DFT results

| compound | space group | system | theory | remark | absorption onset (α = 1 μm⁻¹) [eV] |
|---|---|---|---|---|---|
| chalcopyrite LISe | - | - | r²SCAN with independent particles and HSE06's gap, where absorption reaches 1 per μm | - | 2.65 |
| Na₅GdMo₄O₁₆ | I4₁/a, #88 | - | r²SCAN+U with independent particles and r²SCAN+U's gap, where absorption reaches 1 per μm | - | 4.46 |
| CsAlS₂ | C2/c, #15 | - | r²SCAN+rVV10 with independent particles and HSE06's gap, where absorption reaches 1 per μm | 0.35 eV above the gap | 5.02 |
| SrPbGeO4 | P212121 | - | r²SCAN with independent particles and HSE06's gap, where absorption reaches 1 per μm | by direct transitions alone, 0.05 eV above the indirect gap | 4.87 |
| YGaN2 | Pna21 | - | r²SCAN with independent particles and HSE06's gap, where absorption reaches 1 per μm | - | 3.69 |
| V₃MoO₆ | R3, #146 | - | r²SCAN+U with independent particles and r²SCAN+U's gap, where absorption reaches 1 per μm | 0.41 eV above the gap | 1.24 |
| KAs | P2₁2₁2₁, #19 | - | r²SCAN with independent particles and HSE06's gap, where absorption reaches 1 per μm | - | 1.35 |
| ordered In₀.₅Al₀.₅N | Pna2₁, #33 | - | r²SCAN+rVV10 with independent particles and HSE06's gap, where absorption reaches 1 per μm | - | 2.83 |
| Ag2HgGeTeS3 | Cm | gap: own, wavelength: 2000, thickness: 500 | r²SCAN with independent particles and r²SCANh's gap, where absorption reaches 1 per μm | by direct transitions alone, 0.24 eV above the indirect gap | 1.04 |
| LaBN₂ | P1̄, #2 | gap: HSE06, wavelength: 589, thickness: 500 | r²SCAN with independent particles and HSE06's gap, where absorption reaches 1 per μm | by direct transitions alone, 0.24 eV above the indirect gap | 3.49 |
| Ca₂Ti₃O₈ | C2/m, #12 | gap: HSE06, wavelength: 589, thickness: 500 | r²SCAN with independent particles and HSE06's gap, where absorption reaches 1 per μm | by direct transitions alone, 0.24 eV above the indirect gap | 4.70 |
| Ag₂CdSiTe₄ | I4̄2m, #121 | - | r²SCAN+rVV10 with independent particles and HSE06's gap, where absorption reaches 1 per μm | - | 1.18 |
| zircon-type lutetium vanadate | I4₁/amd, #141 | gap: HSE06, wavelength: 589, thickness: 500 | r²SCAN with independent particles and HSE06's gap, where absorption reaches 1 per μm | - | 4.81 |
| CsMgH₃ | R3̄m, #166 | - | r²SCAN with independent particles and HSE06's gap, where absorption reaches 1 per μm | by direct transitions alone, 0.76 eV above the indirect gap | 4.44 |
| NaInSn₂ | P2₁2₁2₁, #19 | - | r²SCAN with independent particles and HSE06's gap, where absorption reaches 1 per μm | by direct transitions alone, 0.28 eV above the indirect gap | 0.78 |
| Cu₃ZnV₄O₁₄ | P1, #1 | gap: HSE06, wavelength: 589, thickness: 500 | r²SCAN+U with independent particles and HSE06's gap, where absorption reaches 1 per μm | by direct transitions alone, 0.30 eV above the indirect gap | 3.65 |
| CuZn2AlS4 | I-4 | - | r²SCAN+rVV10 with independent particles and HSE06's gap, where absorption reaches 1 per μm | - | 3.18 |
| stannite-type CuZn₂InS₄ | - | - | r²SCAN+rVV10 with independent particles and HSE06's gap, where absorption reaches 1 per μm | - | 2.12 |
| InSe₃ | P1, #1 | - | r²SCAN with independent particles and HSE06's gap, where absorption reaches 1 per μm | by direct transitions alone, 0.27 eV above the indirect gap | 1.72 |
| Gd₂W₃O₁₂ (gadolinium tungstate) | Pbcn, #60 | - | r²SCAN+U with independent particles and r²SCAN+U's gap, where absorption reaches 1 per μm | by direct transitions alone, 0.05 eV above the indirect gap | 5.21 |
| K₂HgGeTe₄ | I4̄2m, #121 | - | r²SCAN with independent particles and HSE06's gap, where absorption reaches 1 per μm | by direct transitions alone, 0.44 eV above the indirect gap | 1.56 |
| orthorhombic barium titanium oxide | - | - | r²SCAN with independent particles and HSE06's gap, where absorption reaches 1 per μm | by direct transitions alone, 0.48 eV above the indirect gap | 4.23 |
| Li₂TiTeO₆ | Pnn2, #34 | - | r²SCAN with independent particles and HSE06's gap, where absorption reaches 1 per μm | 0.40 eV above the gap | 4.73 |
| Sr₃Y₂Ge₃O₁₂ garnet | - | - | r²SCAN with independent particles and HSE06's gap, where absorption reaches 1 per μm | - | 5.27 |
| trirutile zinc antimonate | - | - | r²SCAN with independent particles and HSE06's gap, where absorption reaches 1 per μm | 0.79 eV above the gap | 3.55 |
| ordered Mg₀.₇₅Hg₀.₂₅Te | P4̄3m, #215 | - | r²SCAN with independent particles and G0W0's gap, where absorption reaches 1 per μm | - | 2.51 |
| Bi₂(SO₄)₃ (bismuth sulphate) | R3̄, #148 | - | r²SCAN with independent particles and HSE06's gap, where absorption reaches 1 per μm | by direct transitions alone, 0.07 eV above the indirect gap | 6.05 |
| Ta₂O₅ (tantalum(V) oxide) | Pmmn, #59 | gap: HSE06, wavelength: 589, thickness: 500 | r²SCAN with independent particles and HSE06's gap, where absorption reaches 1 per μm | by direct transitions alone, 0.95 eV above the indirect gap | 4.84 |
| LuTaO4 | P2/c | - | r²SCAN with independent particles and HSE06's gap, where absorption reaches 1 per μm | by direct transitions alone, 0.16 eV above the indirect gap | 6.20 |
| Hg₂SiO₄ | Pnma, #62 | gap: HSE06, wavelength: 589, thickness: 500 | r²SCAN with independent particles and HSE06's gap, where absorption reaches 1 per μm | 0.66 eV above the gap | 2.57 |
| NaCa₃RuO₆ | R3̄c, #167 | gap: HSE06, wavelength: 193, thickness: 500 | r²SCAN with independent particles and HSE06's gap, where absorption reaches 1 per μm | by direct transitions alone, 0.03 eV above the indirect gap | 2.86 |
| wolframite-type manganese(II) molybdate | - | gap: HSE06, wavelength: 365, thickness: 500 | r²SCAN+U with independent particles and HSE06's gap, where absorption reaches 1 per μm | by direct transitions alone, 0.16 eV above the indirect gap | 2.69 |